DFT results

## WSi (P213), (210) surface
DFT (r2SCAN) results
WF: 4.71 eV

## D019 WIr3 (P6_3/mmc), (10-10) surface
DFT (r2SCAN) results
WF: 5.18 eV

## Ag2Ta6N5 (P-3m1), (0001) surface
DFT-LDA results
WF: 4.65 eV

## Nb2AsSe2 (P63/mmc), (0001) surface
DFT (r2SCAN) results
WF: 5.69 eV

## MgTi6Ru7 (R-3), (21-34) surface
DFT (r2SCAN) results
WF: 3.84 eV

## Mg2Ni3Pt (P6_3/mmc), (10-12) surface
DFT (r2SCAN) results
WF: 4.02 eV

## Tm3Rh4Ge13 (Pm-3n), (110) surface
DFT (r2SCAN) results
WF: 4.17 eV

## MgPt3B2 (P6_222), (10-12) surface
DFT (r2SCAN) results
WF: 4.72 eV

## BiRuS (P2_13), (201) surface
DFT (r2SCAN) results
WF: 4.63 eV

## C15 ScAl2 (Fd-3m), (331) surface
DFT (r2SCAN) results
WF: 3.70 eV

## Sc4Ta2N7 (I4/mmm), (110) surface
r2SCAN+rVV10 results
WF: 3.24 eV

## Sm2TaC2N (P-3m1), (01-12) surface
DFT (r2SCAN) results
WF: 3.04 eV

## Ba3CaMg2Sn3 (P4/nmm), (001) surface
DFT (r2SCAN) results
WF: 1.98 eV

## Cu4S3 (P6_3/m), (11-20) surface
DFT (r2SCAN) results
WF: 5.76 eV

## Zr10Ru3N6 (I4/mmm), (001) surface
DFT (r2SCAN) results
WF: 1.77 eV

## YHfTaB6 (P-6m2), (22-41) surface
DFT (r2SCAN) results
WF: 3.86 eV

## Sc4SnO (C2/c), (20-1) surface
DFT (r2SCAN) results
WF: 3.81 eV

## CoGaSn (R-3m), (01-18) surface, spin-unpolarized
DFT (r2SCAN) results
WF: 4.50 eV

## ScTiNiSi2 (C2/m), (20-1) surface, spin-unpolarized
DFT (r2SCAN) results
WF: 3.29 eV

## V6TcRh (I4/mmm), (105) surface
DFT (r2SCAN) results
WF: 3.88 eV

## CsIr4Al3Ge (P4/nmm), (001) surface
r2SCAN+rVV10 results
WF: 1.88 eV

## TaWSe4 (P-3m1), (0001) surface
rVV10 results
WF: 4.68 eV

## ThCr2Si2-type LaIr2Si2, (105) surface
r2SCAN+rVV10 results
WF: 3.57 eV

## Co5Ni2 (C2/m), (111) surface
DFT (r2SCAN) results
WF: 4.49 eV

## Zr8C5O4 (C2/m), (311) surface
DFT (r2SCAN) results
WF: 2.67 eV

## Th3Ta2N7 (I4/mmm), (110) surface
DFT (r2SCAN) results
WF: 3.04 eV

## Cu7Se4 (Pnma), (011) surface
DFT (r2SCAN) results
WF: 5.16 eV

## ordered Hf0.25Ti0.75N (P6_3/mmc), (10-10) surface
DFT (r2SCAN) results
WF: 3.22 eV

## BaYO2 (R-3m), (0001) surface
r2SCAN+rVV10 results
WF: 2.92 eV

## Nb6CuTe (Pm-3), (221) surface
DFT (r2SCAN) results
WF: 3.74 eV

## Mn3Co4Al (I4/mmm), (112) surface
DFT (r2SCAN) results
WF: 4.12 eV

## TiNb2B4 (Immm), (010) surface
DFT (r2SCAN) results
WF: 4.04 eV